Computed values

[r2SCAN+D3(BJ)] ZnCdO2 in Cmc21, (010) facet, 12.6 Å thick film: surface energy = 1.5 J/m²
[PET-OMAD-S (machine-learned potential)] Ti4GaC2S in P-6m2, (11-20) surface, 4.7 Å film: surface energy = 2.5 J/m²
[r2SCAN+SOC] CsCl-type AlGd, (110) facet, 5.1 Å thick film (remark: doubtful: it includes the strain energy of another functional's geometry): surface energy = 1.0 J/m²
[r2SCAN+SOC] RuYSb2 in P4/nmm, (101) facet, 11.8 Å thick film: surface energy = 1.0 J/m²
[r2SCAN] Ta2Ge in I4/mcm, (101) facet, 8.0 Å thick film: surface energy = 2.2 J/m²
[r2SCAN] CuPd6Ba2P in R-3m, (11-20) facet, 10.2 Å thick film: surface energy = 1.0 J/m²
[BLYP] Hg2Ca in P6/mmm, (11-20) facet, 9.8 Å thick film: surface energy = 0.7 J/m²
[PBEsol] ZnPt3V2 in P4/mmm, (110) facet, 3.8 Å thick film: surface energy = 2.5 J/m²
[MACE-MPA-0 (machine-learned potential)] FeCuCa2O3Se in P4/nmm, (100) facet, 7.6 Å thick film: surface energy = 0.7 J/m²
[r2SCAN] MnRaSbF in P4/nmm, (100) facet, 9.0 Å thick film (remark: not the ground state; doubtful: it includes the strain energy of another functional's geometry): surface energy = 0.8 J/m²
[r2SCAN] Y2C electride in R-3m, (11-20) surface, 5.3 Å film: surface energy = 1.5 J/m²
[SOGGA] Zn2BeSTe2 in P63mc, (10-10) facet, 10.4 Å thick film: surface energy = 0.3 J/m²
[r2SCAN] CdCu2GeSeTe3 in Cm, (010) facet, 8.5 Å thick film: surface energy = 0.5 J/m²
[PBEsol] IrCoPtAl in P4mm, (110) surface, 3.9 Å film: surface energy = 2.3 J/m²
[r2SCAN] Pd8AuSn2 in C2/m, (110) surface, 7.8 Å film: surface energy = 1.4 J/m²
[r2SCAN] NaInSe2 in R-3m, (11-20) surface, 6.0 Å film: surface energy = 0.5 J/m²